Simulation summary

With r2SCAN+U, we obtain for the (111) facet of nickel dioxide (NiO2) (space group Fd-3m, No. 227) (without spin polarization) (remark: may be polar) a surface energy per unit area of 1.81 J/m2. With r2SCAN meta-GGA, we obtain for the (010) surface of MgHfAs2 (space group Pnnm) a surface energy per unit area of 1.00 J/m2. Calculations on Zn3Ga6SnGe2As3P9 (space group Cm, No. 8) with DFT (PBEsol) yield a cell volume per atom of 20.9 A^3/atom. Calculations on CsLaSi2Te2O12 (space group P-3, No. 147) with r2SCAN+rVV10 yield a surface energy weighted by Wulff facet area fractions of 0.75 J/m2, a largest {hkl} Wulff area fraction of 43 %, a flatness of the Wulff construction of 2.01, an elongation of the equilibrium morphology of 1, a degree of sphericity of the equilibrium crystal habit of 0.84 and an E_f of a 5 nm nanoparticle of -2.162 eV atom⁻¹. With HSE06 hybrid DFT, we obtain for CaMg15O16 (space group Pmmm, No. 47) a net magnetic moment μ of 0.00 μB/atom. Calculations on Sc2SiSb (space group Cmcm) with DFT (PBEsol) yield a density ρ of 4.76 g cm⁻³, a signed distance to the hull of all other phases (positive above) of 79 meV atom⁻¹ and an electronic DOS g(EF) of 0.35 per eV per atom. Calculations on Cu6PtO8 (space group P2/m) with r2SCAN meta-GGA yield a density ρ of 6.38 g cm⁻³, a signed distance to the hull of all other phases (positive above) of 62 meV atom⁻¹, an E_coh of 4.13 eV atom⁻¹ and an electronic DOS g(EF) of 0.17 per eV per atom. Calculations on the (01-15) surface of CuAl2Cr3S8 (space group R3m) with r2SCAN meta-GGA yield a surface energy per unit area of 0.73 J/m2.